Formula  Space group  System  Functional  Remark  Result
BiBa2Sb2  Immm, No. 71  r2SCAN-relaxed structure, a < b < c  HSE06 + Boltzmann transport with a constant relaxation time  the same calculation in r2SCAN missed its lab check on Hall coefficients for a constant mean free path; without dispersion, so weakly bound layers or chains may lie too far apart; a component's sign depends on the scattering that is assumed; so anisotropic that a polycrystal's value can lie far from the mean; numerically unsure, as it hardly conducts in one direction  ordinary Hall effect (OHE) coefficient in a weak a-axis magnetic field at 295 K (negative for electrons) -7.54 ×10⁻¹⁰ m³/C; ordinary Hall coefficient R0 at 295 K in a weak field parallel to b (negative for electron-like carriers) -0.963 ×10⁻¹⁰ m³/C; weak-field ordinary Hall constant at 295 K for a c-axis field (positive if hole-like) 6.48 ×10⁻¹⁰ m³/C; ordinary ⟨RH⟩ (295 K, B → 0, orientation average) -0.673 ×10⁻¹⁰ m³/C
the aqueous half-reaction [Ti(H2O)7]⁴⁺ + e⁻ ⇌ [Ti(H2O)6]³⁺ + H2O  -  -  ωB97M-V/SMD//B3LYP-D4 with no outer waters and a literature proton hydration energy  this method missed its lab check; the method's mean absolute error on like measurements is 0.49 V  E°_red (vs. SHE) 2.55 V
clean (0001) surface of ruthenium  -  surface Ru atom (bonded to 9 Ru, and to Cl and W of the adsorbate; 0.1 Å above the adsorbate-free surface's top heavy atom; one of 2 alike) beside reacted WCl5 (split into Cl3W (on Ru) and 2 × Cl (on Ru)), coverage 0.99 × 10¹⁴ cm⁻²  r²SCAN on r²SCAN+rVV10 geometries  other products may be lower  ground-state q_Bader(Ru) -0.02 e; Bader charge of Ru with the core hole (hole charge included) -0.29 e; spread of the Ru 3d5/2 initial-state shifts across like atoms (highest minus lowest) 0.15 eV
a-InGaZnO4 cooled at a rate of 270 × 10¹² K/s  -  O atom (bonded to 2 In and 1 Ga; 2.72 Å from the defect) at an O vacancy holding one H (charge +1; as H on metal; the missing O was bonded to 1 In and 3 Zn; nearest metals Zn at 1.9 Å, Zn at 2.3 Å, In at 2.6 Å, Zn at 2.9 Å and Ga at 3.2 Å)  DFT-r2SCAN  not checked against measurements; a learned potential made the glass; includes a lasting rearrangement of the glass; without the cell's charged background, about 0.2 eV higher per unit of positive charge; with the core hole its sign may differ  initial-state oxygen 1s core-electron binding energy minus its mean value in the film without defects 0.09 eV; initial-state O 1s core-level binding energy shift relative to the same atom in the defect-free structure 0.02 eV
gas-phase reaction Cr(CO)5(OH2) → Cr(CO)4(OH2) + CO  -  -  a collision-limit estimate on PBE0-D3(BJ)  not checked against measurements; a structure keeps a stray imaginary mode  upper-limit estimate of log10(k∞ / s⁻¹) at T = 200 °C 1.6; upper-limit estimate of log10(k∞ / s⁻¹) at T = 300 °C 4.4; upper-limit estimate of log10(k∞ / s⁻¹) at T = 400 °C 6.4
single Mo adatom on the Cu_0.75Al_0.25 top layer of Cu(100)  -  -  transition-state theory on r²SCAN+rVV10  not checked against measurements; the added element's arrangement is assumed; the prefactor is assumed, and may be tenfold off  site-exchange rate per path with a top-layer atom, 25 °C 17000 s⁻¹; site-exchange rate per path with a top-layer atom, 100 °C 770000 s⁻¹; site-exchange rate per path with a top-layer atom, 250 °C 5.9e+07 s⁻¹; site-exchange rate per path with a top-layer atom, 400 °C 6.5e+08 s⁻¹
CHCCCH2CHCO(ads) → CHCCCH2CHC(ads) + O(ads) on the Rh(211) surface  -  -  rev-vdW-DF2  not checked against measurements  reaction energy with each species adsorbed separately -0.41 eV
O-deficient orthorhombic Pca2_1 HfO2 with uncompensated vacancies on 1.56% of the O sites  -  mechanically free, Hf32O63 cell, monodomain, long axis as 1, polarization as 3, sign of P taken from the fluorite reference  r²SCAN+rVV10  not checked against measurements  stress-form piezoelectric constant (e33) -1.52 C m⁻²; stress-form piezoelectric constant (e31) -1.49 C m⁻²; stress-form piezoelectric constant (e32) -1.43 C m⁻²; stress-form piezoelectric constant (e15) -0.22 C m⁻²; stress-form piezoelectric constant (e24) 0.64 C m⁻²
CH3NCHCH on the Co/Si-terminated (100) surface of CoSi  -  -  r²SCAN+rVV10//rev-vdW-DF2  the same calculation in rev-vdW-DF2 missed its lab check; the slab's lower magnetic state isn't used  formation energy taking CH4(g), NH3(g) and H2(g) as reference states 3.14 eV
a single Ru adatom on W(110) with Ta in a quarter of its top layer  -  -  DFT-PBEsol  the same calculation in r2SCAN+rVV10 missed its lab check on metal adatoms; the added element's arrangement is assumed  adsorption energy referenced to the isolated gas-phase atom (negative if bound) -7.647 eV
S at the coincidence interface of Mo(110) with Al-terminated α-Al2O3(0001)  -  one solute atom per 0.77 nm², matched at 11:4 surface cells, rotated by 7.1°, Al2O3 strained by 2.4% and -3.9%  DFT-r2SCAN  not checked against measurements; an idealized interface, with no sites tried inside the Al2O3; the cell's two interfaces act on each other across the thin layer  lowest segregation energy, referenced to a substitutional site in bulk Mo (negative values favour segregation) -2.85 eV
the reaction SiF3I* → SiF2I* + F* on Ru/Si-terminated CsCl-type RuSi(110)  -  -  r²SCAN+rVV10//rev-vdW-DF2  not checked against measurements  reaction energy with each species adsorbed separately -0.69 eV
hydroxylated monoclinic ZrO2(-111), with 4.5 bridging OH per nm²  -  bis(ethylcyclopentadienyl)ruthenium adsorbed on a full inhibitor layer of (dimethylamino)trimethylsilane (bound by SiMe3(NMe2) + H* → SiC3H9* + C2H7N; 3.0 per nm²), less one molecule per cell,, 1.33 nm² cell, gas at 10 Pa  transition-state theory on rev-vdW-DF2//r²SCAN+rVV10  not checked against measurements; with estimated vibrations  log10 of the equilibrium fractional coverage by the intact molecule at 250 °C, ignoring reactions -7.5
Al(CH2CHCH2)(N(CH3)2) adsorbed on Al/Co-terminated CoAl(110)  -  -  r²SCAN+rVV10//rev-vdW-DF2  the same calculation in rev-vdW-DF2 missed its lab check; the slab's lower magnetic state isn't used  formation energy (reference phases: Al(s), CH4(g), NH3(g), H2(g)) 2.58 eV
zinc blende AlP  F-43m, No. 216  Ti_i  DFT-HSE06  a lower state may be missing; this method missed its lab check on levels  emission linewidth at 300 K for electron capture by the +2 charge state 0.25 eV
amorphous In-Ga oxide (In:Ga = 1:5)  -  O atom (bonded to 2 In and 1 Ga; 3.36 Å from the defect) at interstitial H (charge -1; as a hydroxyl; nearest metals Ga at 2.5 Å, In at 2.5 Å, Ga at 2.5 Å, Ga at 2.8 Å and In at 2.9 Å)  DFT-r2SCAN  such values missed their lab check; a learned potential made the glass; metals trap two of the electrons, and in HSE06 such forms are almost never as stable as charge +1  nuclear quadrupole coupling constant C_Q of ¹⁷O 4.99 MHz; asymmetry parameter η of the electric field gradient tensor 0.76
the gas-phase dissociative ionization e⁻ + HfCl3(OSiH3) → HfCl2(OSiH3) + Cl⁺ + 2 e⁻  -  -  r²SCAN-D4//ωB97X-D3(BJ)  not checked against measurements  0 K thermochemical limit for the reaction 18.31 eV
Si substituting for Al at the coincidence interface of NiAl(110) with Ru(0001)  -  one solute atom per 0.93 nm², matched at 8:15 surface cells, rotated by 30°, Ru strained by -0.2% and -2.2%  DFT-r2SCAN  not checked against measurements; an idealized interface, with no sites tried inside the Ru; the conductor would break within itself first  free-surface segregation energy from a substitutional site in bulk NiAl (negative if bound) (solute on the Ru fracture surface) 1.33 eV
reaction Zr(N(CH3)2)(Cp)* → Zr(Cp)* + N(CH3)2* on Si-terminated ZrSi2(021) (axes c < a < b)  -  -  r²SCAN+rVV10//rev-vdW-DF2  this method puts whole depositions too far uphill  reaction energy with each species adsorbed separately -0.79 eV
clean NiSi(010) slab (Miller indices referred to the Pnma cell with b shortest)  -  Si atom (in F3Si; bonded to 3 F, and to Si of the surface) of reacted SiF4 (split into F3Si (on Si) and F (on Si)), coverage 0.89 × 10¹⁴ cm⁻²  PBEsol ΔSCF on r²SCAN+rVV10 geometries  its lab check passed, but had no case like this; the thin slab distorts; the surface is metastable, as it has a lower form; other products may be lower  BE(Si 2p3/2) relative to the Fermi edge with single-line experimental calibration 102.12 eV; ΔBE(Si 2p3/2) vs. the substrate peak 2.35 eV
the gas-phase ion-pair formation e⁻ + GeMe2(SiH3) → GeMe(SiH3)⁺ + CH3⁻ + e⁻  -  -  PBE0-D3(BJ)//ωB97X-D3(BJ)  not checked against measurements  0 K thermochemical limit for the reaction 9.99 eV
the gas-phase dissociative ionization e⁻ + PH2Me → PHMe + H⁺ + 2 e⁻  -  -  r²SCAN-D4//ωB97X-D3(BJ)  not checked against measurements  0 K thermochemical limit for the reaction 16.88 eV
the reaction MoNCl3* → MoCl3* + N* on Mo/N-terminated β-Mo2N(001)  -  -  optB88-vdW//rev-vdW-DF2  the same calculation in rev-vdW-DF2 missed its lab check; a lower path, on which other bonds change too, may exist; a much lower path may exist  activation barrier relative to the adsorbed reactant 1.72 eV
the reaction SiCl* → Cl* + Si* on Si-terminated hexagonal MoSi2(10-11)  -  -  rev-vdW-DF2  not checked against measurements  reaction energy with each species adsorbed separately -0.20 eV
ZnO  -  (V_Zn + N_O) complex, charge-state-specific ground-state geometry  DFT-r2SCAN  not checked against measurements  V_rel (q = -2, EF = VBM) 0.9 Å3; V_rel (q = -2, EF = CBM) -2.4 Å3; dE_f/dε_∥ ((001) biaxial strain, tension positive, charge state -2, EF = E_VBM) 4 meV/%; strain derivative of the defect formation energy for uniaxial stress along [100] (tensile strain positive), charge state -2, EF at the VBM, minimum over defect orientations -13 meV/%; formation energy change per unit tensile strain under [100] uniaxial stress, highest value over orientations, q = -2, EF at the valence band maximum 8 meV/%
single Ru adatom on the Mo_0.75Si_0.25 top layer of Mo(110)  -  -  transition-state theory on PBEsol with r²SCAN+rVV10's prefactor  not checked against measurements; the added element's arrangement is assumed  jump rate per path along the easiest diffusion direction at 25 °C 0.00012 s⁻¹; jump rate per path along the easiest diffusion direction at 100 °C 0.24 s⁻¹; jump rate per path along the easiest diffusion direction at 250 °C 1400 s⁻¹; jump rate per path along the easiest diffusion direction at 400 °C 170000 s⁻¹
amorphous Y2Si2O7  -  reaction Si-O + H2O → Si-OH + H-O of one molecule with one Si-O bond, at one 1.62 Å bond picked as typical, with the attacked Si bonded to 4 O, and the leaving O to 1 Si and 2 Y at angles of 96° and 122° to the bond  r²SCAN+rVV10  a learned potential made the glass; other bonds change too; the molecule splits at another bond first; the attacked bond doesn't fully break  ZPE correction to the reaction energy (from the gas-phase molecule and pristine glass) 0.16 eV
ZrHfO4  Pc, No. 7  N_i, polar orthorhombic phase, alternating Hf and Zr (001) planes, 0 charge state, 3-fold coordinated O site, C1 symmetry  HSE06 at r²SCAN's lattice  -  N–O bond length at the defect 1.331 angstrom
the gas-phase dissociation MnCp(OH)⁺ → Mn(OH) + Cp⁺  -  -  ωB97M-V//ωB97X-D3(BJ)  not checked against measurements  dissociation energy at 0 K 3.90 eV
gaseous WO2(NEtMe)  -  name: (ethylmethylamido)dioxotungsten  ωB97M-V//ωB97X-D3(BJ)  not checked against measurements  electron affinity (adiabatic) 1.81 eV
hydrolytic Si–N scission by liquid H2O in a Si(NH2)2(OH)-NHSiH3 cluster representing silicon nitride  -  neat H₂O, associative path, 3 added explicit H₂O  PBE0-D3(BJ)/SMD//B3LYP-D4  this method missed its lab check; ωB97M-V's Si-N barriers are far below those from measured etch rates  ΔG‡(25 °C, largest rise from reactants or any earlier minimum) 59.3 kJ mol⁻¹; log10 of the per-bond transition state theory rate in s⁻¹ at 25 °C in pure H2O 2.4
bare Ru(0001) versus AlN(0001), with NH2 on three in four of the top Al atoms and NH3 on the rest  -  initial uptake of tricarbonyl(trimethylenemethane)ruthenium after the inhibitor butylphosphonic acid (100 Pa; a full layer wherever it stays), precursor at 10 Pa  transition-state theory on r²SCAN+rVV10 (no better than guessing on published processes)  this method missed its lab check on sticking probabilities; first steps on ideal surfaces, not a film's selectivity; this approach missed its lab check on selectivity; uptake on AlN may be too low; uptake on Ru(0001) is rough  log10 of the uptake rate ratio of Ru(0001) to AlN at 150 °C -54.7; log10 of the uptake rate ratio of Ru(0001) to AlN at 250 °C -44.5